{"formula": "Hf4CN(110) surface", "sg": "I4_1md", "case": "5.3-Å-thick slab", "xc": "hybrid DFT (HSE06)", "remark": "doubtful: it includes the strain energy of another functional's geometry", "specific surface energy [J m-2]": 2.59}
{"formula": "Mg2Au4CuSn(10-10) surface", "sg": "R-3m", "case": "5.3-Å-thick slab", "xc": "hybrid DFT (HSE06)", "remark": "doubtful: it includes the strain energy of another functional's geometry", "specific surface energy [J m-2]": 0.77}
{"formula": "V4Cr(10-11) surface", "sg": "R-3m", "case": "10.3-Å-thick slab", "xc": "SevenNet-0 (machine-learned potential)", "specific surface energy [J m-2]": 3.09}
{"formula": "Pb2CdSe2Te(11-20) surface", "sg": "P-3m1", "case": "8.6-Å-thick slab", "xc": "hybrid DFT (HSE06)", "specific surface energy [J m-2]": 0.16}
{"formula": "Pd2Au8Ag(110) surface", "sg": "C2/m", "case": "7.8-Å-thick slab", "xc": "r²SCAN+SOC", "remark": "doubtful: it includes the strain energy of another functional's geometry", "specific surface energy [J m-2]": 1.31}
{"formula": "V4ZnC2S", "sg": "P-6m2", "case": "(11-20) surface, 4.5 Å film", "xc": "DFT (PBEsol)", "specific surface energy [J m-2]": 2.50}
{"formula": "TaPt2(001) surface", "sg": "I4/mmm", "case": "12.6-Å-thick slab", "xc": "DFT (PBEsol)", "specific surface energy [J m-2]": 2.55}
{"formula": "V3B2(100) surface", "sg": "P4/mbm", "case": "5.7-Å-thick slab", "xc": "PET-OMat-S (machine-learned potential)", "specific surface energy [J m-2]": 3.73}
{"formula": "HgSn3SbP(010) surface", "sg": "P2_1/m", "case": "4.0-Å-thick slab", "xc": "DFT (PBEsol)", "specific surface energy [J m-2]": 0.41}
{"formula": "BaPt3(10-10) surface", "sg": "R-3m", "case": "6.6-Å-thick slab", "xc": "DFT (r2SCAN)", "specific surface energy [J m-2]": 1.49}
{"formula": "CsNaCd2Sb2(11-20) surface", "sg": "P-3m1", "case": "9.7-Å-thick slab", "xc": "DFT (PBEsol)", "specific surface energy [J m-2]": 0.30}
{"formula": "TbH2O2Cl(010) surface", "sg": "P2_1/m", "case": "5.4-Å-thick slab", "xc": "MACE-MPA-0 (machine-learned potential)", "remark": "not the ground state", "specific surface energy [J m-2]": 0.63}
{"formula": "TiNb2Ru3(11-20) surface", "sg": "P-3m1", "case": "6.6-Å-thick slab", "xc": "hybrid DFT (HSE06)", "remark": "doubtful: it includes the strain energy of another functional's geometry", "specific surface energy [J m-2]": 2.25}
{"formula": "titanium monotelluride(110) surface", "sg": "Pnma", "case": "9.7-Å-thick slab", "xc": "HISS+SOC", "remark": "doubtful: it includes the strain energy of another functional's geometry", "specific surface energy [J m-2]": 1.04}
{"formula": "Heusler ScPd2Ga(110) surface", "case": "20.0-Å-thick slab", "xc": "LDA (VWN)", "remark": "doubtful: it includes the strain energy of another functional's geometry", "specific surface energy [J m-2]": 1.47}
{"formula": "Ba2AuO2Br", "sg": "R-3m", "case": "(11-20) surface, 6.4 Å film", "xc": "SevenNet-l3i5 (machine-learned potential)", "specific surface energy [J m-2]": 0.41}